With DFT (r2SCAN), we obtain for Li$_2$CaSnSe$_4$ (space group I$\bar{4}$2m) (remark: without LO-TO splitting) a top zone-centre optical mode of 366 cm-1.

Calculations on Nd8Ti8O19Se9 (space group P4/mmm) with DFT (r2SCAN) (remark: without LO-TO splitting) yield a top zone-centre optical mode of 1017 cm-1.